## monoclinic CoNi2Cu3 in Pm
GGA-PBEsol results
DOS near E_F (about ±0.4 eV): 0.960 states/eV per atom
electron spin polarization in an energy window around E_F: -51.94 %
largest local spin magnetic moment μ_spin: 1.594 μ_B

## tetragonal CaIn6Sn in P4/mmm
TM results
remark: doubtful
DOS near E_F (about ±0.4 eV): 0.442 states/eV per atom

## orthorhombic Zr2Ru3PdSi3 in Amm2, neutral vacant ruthenium site (Va_Ru) (site 2 of 2), supercell of 36 atoms
HSE12s results
DOS near E_F (about ±0.4 eV): 0.371 states/eV per atom

## Rh3Te8 in R-3
r2SCAN+rVV10 results
DOS near E_F (about ±0.4 eV): 0.327 states/eV per atom

## tetragonal Pt5ZnAs in P4/mmm, phosphorus substitutional on arsenic (P_As), 1 out of 4
optB88-vdW results
DOS near E_F (about ±0.4 eV): 0.469 states/eV per atom

## trigonal TaReSi in P31m, neutral vacant silicon site (Va_Si) (9-fold site), supercell of 27 atoms
r2SCAN+SOC results
DOS near E_F (about ±0.4 eV): 0.399 states/eV per atom

## ZrTiSe4 in P2/m, Re substituting for Ti, 1 in 4
rVV10 results
DOS near E_F (about ±0.4 eV): 0.339 states/eV per atom
electron spin polarization in an energy window around E_F: -2.97 %
net magnetic moment of the simulation cell (spin only): 2.646 μ_B
largest local spin magnetic moment μ_spin: 1.471 μ_B

## tetragonal Ba2InGa3Ge4 in P-4m2, neutral vacant germanium site (Va_Ge) (site 3 of 3), supercell of 30 atoms
r²SCAN results
DOS near E_F (about ±0.4 eV): 0.350 states/eV per atom

## orthorhombic Pd10CdGaAs2 in Pmmm, silver substitutional on palladium (Ag_Pd) (next to 2 As), 10% Ag-doped
GGA-PBEsol results
remark: doubtful: the average over energy may be far from the value at the Fermi level itself, and can even change the other way
DOS near E_F (about ±0.4 eV): 0.222 states/eV per atom

## Ge3C2 in I-4m2, In substituting for Ge (site 1 of 4), 3.33% In
GFN1-xTB (tight binding) results
DOS near E_F (about ±0.4 eV): 0.088 states/eV per atom

## tetragonal Sc2Rh5ZnB2 in P4/mbm, nitrogen substitutional on boron (N_B), 1 out of 8
r²SCAN results
DOS near E_F (about ±0.4 eV): 0.341 states/eV per atom

## SnGe2 in Cmcm
r²SCAN results
DOS near E_F (about ±0.4 eV): 0.169 states/eV per atom

## VPd6Sb in P4/mmm, neutral Sb-on-V antisite, 32-atom cell
r²SCAN results
remark: doubtful
DOS near E_F (about ±0.4 eV): 0.564 states/eV per atom

## Ca2Ir3RhP4 in C222, S substituting for P (site 1 of 3), 1 in 12
GGA-PBEsol results
DOS near E_F (about ±0.4 eV): 0.443 states/eV per atom

## triclinic Ta2MnSe4 in P-1
GGA-PBEsol results
DOS near E_F (about ±0.4 eV): 0.394 states/eV per atom
largest local spin magnetic moment μ_spin: 3.870 μ_B

## Ti2Rh in I4/mmm, Ca substituting for Rh, 11.1% Ca
DFT-LDA results
DOS near E_F (about ±0.4 eV): 0.870 states/eV per atom

## tetragonal Hf2NbAg in P4/mmm, neutral vacant hafnium site (Va_Hf), supercell of 32 atoms
GGA-PBEsol results
DOS near E_F (about ±0.4 eV): 1.010 states/eV per atom

## Zr6CuTe2 in P31m, Se substituting for Te, 1 in 12
SG4 results
DOS near E_F (about ±0.4 eV): 0.715 states/eV per atom

## trigonal Pt3SeS3Te2 in P3m1, neutral vacant tellurium site (Va_Te) (site 2 of 2), supercell of 36 atoms
HSE06+D3(BJ) results
DOS near E_F (about ±0.4 eV): 0.199 states/eV per atom

## orthorhombic NbNi3 in Fmmm
r²SCAN results
DOS near E_F (about ±0.4 eV): 0.484 states/eV per atom

## tetragonal Cu3In in I4/mmm, palladium substitutional on copper (Pd_Cu) (site 2 of 2), 1 out of 24
r²SCAN results
DOS near E_F (about ±0.4 eV): 0.269 states/eV per atom

## La3Cu2Al3 in P21/m, Pb substituting for Al (9-fold site), 1 in 12
DFT-LDA results
DOS near E_F (about ±0.4 eV): 0.795 states/eV per atom

## hexagonal Mo3VSe8 in P-6m2, neutral vacant molybdenum site (Va_Mo) (site 1 of 2), supercell of 36 atoms
rVV10 results
DOS near E_F (about ±0.4 eV): 0.439 states/eV per atom
electron spin polarization in an energy window around E_F: -9.46 %
largest local spin magnetic moment μ_spin: 0.933 μ_B

## tetragonal YZrN2 in P4/mmm, indium substitutional on yttrium (In_Y), 1 out of 8
r2SCAN+SOC results
DOS near E_F (about ±0.4 eV): 0.217 states/eV per atom

## VFe4Al3 in P4/mmm
GGA-PBEsol results
DOS near E_F (about ±0.4 eV): 0.823 states/eV per atom
largest local spin magnetic moment μ_spin: 0.729 μ_B

## hexagonal Mg2Cu3Ge in P6_3/mmc, cadmium substitutional on magnesium (Cd_Mg), 1 out of 12
GGA-PBEsol results
DOS near E_F (about ±0.4 eV): 0.213 states/eV per atom

## triclinic Cu3Mo2O9 in P-1, hydrogen substitutional on oxygen (H_O) (site 3 of 9), 1 out of 18
GGA-PBEsol results
remark: doubtful: the cells may be in different spin or electronic states, so their differences needn't come from the stated change
DOS near E_F (about ±0.4 eV): 0.244 states/eV per atom
electron spin polarization in an energy window around E_F: -0.44 %
net magnetic moment of the simulation cell (spin only): 4.965 μ_B
largest local spin magnetic moment μ_spin: 0.531 μ_B

## cubic TaGe in P2_13, silicon substitutional on germanium (Si_Ge), 1 out of 16
HSE12s results
DOS near E_F (about ±0.4 eV): 0.271 states/eV per atom

## Ni8In2Bi in P4/mmm
DFT-LDA results
DOS near E_F (about ±0.4 eV): 1.087 states/eV per atom

## Si2C in Cm, S substituting for C (site 1 of 4), 1 in 12
HSE results
DOS near E_F (about ±0.4 eV): 0.025 states/eV per atom

## hexagonal ZrZn3 in P6_3/mmc, niobium substitutional on zirconium (Nb_Zr), 1 out of 6
GGA-PBEsol results
DOS near E_F (about ±0.4 eV): 0.395 states/eV per atom

## trigonal CaZnGe in P31m, neutral antisite calcium on the germanium sublattice (Ca_Ge) (3-fold site), supercell of 27 atoms
r²SCAN results
DOS near E_F (about ±0.4 eV): 0.255 states/eV per atom